[transition-state theory on rev-vdW-DF2//r2SCAN+rVV10 (no better than guessing on published processes)] Ru(0001) (clean) vs. a-SiO2 (4.1 OH nm⁻²), initial uptake of MoCl5 after the inhibitor butanal (100 Pa; a full layer wherever it stays), precursor pressure of 10 Pa (remark: this method missed its lab check on sticking probabilities; first steps on ideal surfaces, not a film's selectivity; one patch of a glass that a learned potential made; the slab has a lower form; this approach missed its lab check on selectivity; uptake on Ru(0001) is rough; uptake on SiO2 may be too low): log10 of the uptake rate ratio of Ru(0001) to SiO2 at 250 °C = 2.0, log10 of the uptake rate ratio of Ru(0001) to SiO2 at 400 °C = 2.5